First-principles data

| crystal | symmetry | functional | result |
|---|---|---|---|
| SrCu(TeO$_3$)$_2$ | C2/c | r2SCAN+U | oxygen 2p occupation number per atom 5.1; VBM-referenced center of mass of the occupied O 2p partial DOS -2.41 eV |
| Ti2(PO4)2(SeO4) | Cc | DFT (r2SCAN) | oxygen 2p occupation number per atom 4.9; VBM-referenced center of mass of the occupied O 2p partial DOS -2.84 eV |
| EuAu$_2$Si$_2$ | I4/mmm | DFT (r2SCAN) | europium 5d occupation number per atom 1.9; Eu 5d-band center vs. E$_F$ (occupied states) -3.54 eV; europium 4f occupation number per atom 6.8; Eu 4f-band center vs. E$_F$ (occupied states) -0.37 eV; gold 5d occupation number per atom 9.6; Au 5d-band center vs. E$_F$ (occupied states) -5.43 eV |
| BaSnSiSe$_4$ | P2$_1$/m | r2SCAN+rVV10 | selenium 4p occupation number per atom 4.8; VBM-referenced center of mass of the occupied Se 4p partial DOS -2.17 eV |
| Ba8MgAu4 | C2/m | DFT (r2SCAN) | barium 5p occupation number per atom 6.0; Ba 5p-band center vs. E$_F$ (occupied states) -14.56 eV; gold 5d occupation number per atom 9.8; Au 5d-band center vs. E$_F$ (occupied states) -4.79 eV |
| Sc5HfP6 | C2/m | DFT (r2SCAN) | scandium 3d occupation number per atom 1.8; hafnium 5d occupation number per atom 2.9; phosphorus 3p occupation number per atom 4.0; P 3p-band center vs. E$_F$ (occupied states) -3.21 eV |
| NiSe | R3m | DFT (r2SCAN) | nickel 3d occupation number per atom 8.7; Ni 3d-band center vs. E$_F$ (occupied states) -2.37 eV; selenium 4p occupation number per atom 4.5; Se 4p-band center vs. E$_F$ (occupied states) -4.43 eV |
| CrB$_4$ | Immm | DFT (r2SCAN) | chromium 3d occupation number per atom 5.2; Cr 3d-band center vs. E$_F$ (occupied states) -3.04 eV; boron 2p occupation number per atom 2.3; B 2p-band center vs. E$_F$ (occupied states) -5.56 eV |
| TiTaRhAu | P4mm | DFT (r2SCAN) | gold 5d occupation number per atom 9.5; Au 5d-band center vs. E$_F$ (occupied states) -5.21 eV |
| CaRh$_2$Sn | P4/mmm | DFT (r2SCAN) | rhodium 4d occupation number per atom 8.7; Rh 4d-band center vs. E$_F$ (occupied states) -2.14 eV; tin 5s occupation number per atom 1.4; Sn 5s-band center vs. E$_F$ (occupied states) -8.21 eV; tin 5p occupation number per atom 2.8; Sn 5p-band center vs. E$_F$ (occupied states) -3.42 eV |
| Na$_2$SiN$_2$ | Ibam | DFT (r2SCAN) | silicon 3p occupation number per atom 1.1; VBM-referenced center of mass of the occupied Si 3p partial DOS -4.28 eV; nitrogen 2p occupation number per atom 4.6; VBM-referenced center of mass of the occupied N 2p partial DOS -2.66 eV |
| Sc2FeSnC | P4/mmm | DFT (r2SCAN) | scandium 3d occupation number per atom 1.9; Sc 3d-band center vs. E$_F$ (occupied states) -2.55 eV; iron 3d occupation number per atom 6.6; Fe 3d-band center vs. E$_F$ (occupied states) -2.90 eV; tin 5s occupation number per atom 1.4; Sn 5s-band center vs. E$_F$ (occupied states) -8.09 eV |
| Cu7Au3Al4 | C2/m | DFT (r2SCAN) | copper 3d occupation number per atom 9.8; Cu 3d-band center vs. E$_F$ (occupied states) -3.32 eV; gold 5d occupation number per atom 9.6; Au 5d-band center vs. E$_F$ (occupied states) -5.46 eV; aluminum 3p occupation number per atom 2.6; Al 3p-band center vs. E$_F$ (occupied states) -4.11 eV |
| C$_{21}$H$_{14}$N$_2$O$_2$ | P$\bar{1}$ | r2SCAN+rVV10 | carbon 2p occupation number per atom 2.8; VBM-referenced center of mass of the occupied C 2p partial DOS -5.27 eV; hydrogen 1s occupation number per atom 0.7; VBM-referenced center of mass of the occupied H 1s partial DOS -6.33 eV; oxygen 2p occupation number per atom 4.4; VBM-referenced center of mass of the occupied O 2p partial DOS -4.36 eV |
| Y$_6$Pd$_2$S | P2$_1$/c | DFT (r2SCAN) | yttrium 4d occupation number per atom 2.0; Y 4d-band center vs. E$_F$ (occupied states) -1.59 eV; palladium 4d occupation number per atom 9.2; Pd 4d-band center vs. E$_F$ (occupied states) -3.45 eV; sulfur 3p occupation number per atom 4.6; S 3p-band center vs. E$_F$ (occupied states) -5.10 eV |
| Ag2SnTe3 | Cmc21 | r2SCAN+rVV10 | silver 4d occupation number per atom 9.9; VBM-referenced center of mass of the occupied Ag 4d partial DOS -4.05 eV; tin 5s occupation number per atom 1.4; VBM-referenced center of mass of the occupied Sn 5s partial DOS -8.37 eV; tin 5p occupation number per atom 2.2; tellurium 5s occupation number per atom 1.8 |
| KBiHgSe$_3$ | P2$_1$/m | r2SCAN+rVV10 | potassium 3p occupation number per atom 6.0; VBM-referenced center of mass of the occupied K 3p partial DOS -13.32 eV; bismuth 6s occupation number per atom 2.0; VBM-referenced center of mass of the occupied Bi 6s partial DOS -9.88 eV; bismuth 6p occupation number per atom 2.3; mercury 5d occupation number per atom 10 |
| BaSc$_2$Bi$_2$O | P4/mmm | r2SCAN+rVV10 | bismuth 6p occupation number per atom 4.2; Bi 6p-band center vs. E$_F$ (occupied states) -2.02 eV; oxygen 2p occupation number per atom 5.0; O 2p-band center vs. E$_F$ (occupied states) -5.02 eV |
| Ca2Rh2In | C2/c | DFT (r2SCAN) | rhodium 4d occupation number per atom 8.7; Rh 4d-band center vs. E$_F$ (occupied states) -1.83 eV; indium 5s occupation number per atom 1.4; In 5s-band center vs. E$_F$ (occupied states) -5.73 eV; indium 5p occupation number per atom 2.3; In 5p-band center vs. E$_F$ (occupied states) -2.39 eV |
| Ca$_3$BN$_3$ | P6$_3$/m | DFT (r2SCAN) | boron 2p occupation number per atom 1.3; VBM-referenced center of mass of the occupied B 2p partial DOS -3.44 eV; nitrogen 2p occupation number per atom 4.6; VBM-referenced center of mass of the occupied N 2p partial DOS -1.74 eV |
| La3NiPd3 | Imm2 | DFT (r2SCAN) | lanthanum 5d occupation number per atom 2.1; La 5d-band center vs. E$_F$ (occupied states) -2.24 eV; lanthanum 4f occupation number per atom 0.2; La 4f-band center vs. E$_F$ (occupied states) -2.16 eV; nickel 3d occupation number per atom 8.9; Ni 3d-band center vs. E$_F$ (occupied states) -1.54 eV |
| Mg5Pd2Ag | Pbam | DFT (r2SCAN) | palladium 4d occupation number per atom 9.7; Pd 4d-band center vs. E$_F$ (occupied states) -3.06 eV; silver 4d occupation number per atom 9.9; Ag 4d-band center vs. E$_F$ (occupied states) -5.68 eV |
| LaRh$_3$Si$_2$ | P6/mmm | DFT (r2SCAN) | lanthanum 5d occupation number per atom 2.1; La 5d-band center vs. E$_F$ (occupied states) -3.03 eV; lanthanum 4f occupation number per atom 0.2; La 4f-band center vs. E$_F$ (occupied states) -2.24 eV; rhodium 4d occupation number per atom 8.4; Rh 4d-band center vs. E$_F$ (occupied states) -3.12 eV |
| Ba$_8$Bi$_5$I | I$\bar{4}$ | r2SCAN+rVV10 | iodine 5p occupation number per atom 5.7; VBM-referenced center of mass of the occupied I 5p partial DOS -4.45 eV |